| compound | system | functional | remark | oxygen–germanium bond length [angstrom] | O–In bond length to the adsorbate [angstrom] |
|---|---|---|---|---|---|
| Ge(100)-(2×1) with every dimer capped by one OH and one H, the OH groups aligned on one side of the row | surface O atom (bonded to Ge, and to In of the adsorbate; level with the adsorbate-free surface's top heavy atom) beside the adsorbed product of the step O-H* + InMe3 → O-InMe2* + CH4, coverage 0.78 per nm² | r2SCAN+rVV10 | the product may have lower forms | 1.73 | 2.09 |